First-principles data

compound, system, method, ∠H–Sn–H [deg]
gaseous SnH2F2⁺, "doublet, cation of: difluorodihydridotin", ωB97X-D3(BJ), 103